Calculated properties

Task: estimate the r2SCAN result for Mn4AlGe (Amm2).
Answer: formation energy -0.2 eV per atom

Task: estimate the r2SCAN result for Mg2Ta7V2Be32C26 (R3m).
Answer: formation energy -0.3 eV per atom

Q: What does r2SCAN give for BaBF5 (#4)?
A: The formation energy is -3.7 eV per atom.

Task: estimate the r2SCAN result for Rh2Nb2B3 (#147).
Answer: formation energy -0.6 eV per atom

Task: estimate the r²SCAN+D4 result for CdLi2Ge (#216).
Answer: formation energy -0.3 eV per atom

Q: What does r²SCAN+rVV10 give for PdGeSb2S6 (C2/m)?
A: The formation energy is -0.3 eV per atom.

Task: estimate the r2SCAN result for TiMn2SiC2 (P63/mmc).
Answer: formation energy -0.4 eV per atom

Task: estimate the r²SCAN+U result for SnV2O5 (Cmcm).
Answer: formation energy -2.3 eV per atom

Q: What does r2SCAN give for Co2Cr2V2LiB12 (#71)?
A: The formation energy is -0.5 eV per atom.

Task: estimate the r2SCAN result for WPt2O5 (#1).
Answer: formation energy -1.3 eV per atom

Task: estimate the r²SCAN+rVV10 result for Ni2SiTe4 (#12).
Answer: formation energy -0.2 eV per atom

Task: estimate the r2SCAN result for Ti4Zr4Fe3Li4Na9O27 (#150).
Answer: formation energy -2.7 eV per atom